First-principles data

At the optB88-vdW//rev-vdW-DF2 level, CH3CH2I(a) → CH2CH2I(a) + H(a) on the Mo(110) surface with a preadsorbed iodine density of 5.3 atoms/nm² (cell cross-section 1.12 nm^2) (remark: the same calculation in rev-vdW-DF2 missed its lab check on clean surfaces' barriers; the barrier may be too high, as the path starts above the reactants' lowest state; any barrier to entering the layer is left out; the saddle is mainly another motion than the bond's breaking; further bonds break past the saddle) shows a transition-state energy relative to the gas-phase reactant of -0.23 eV.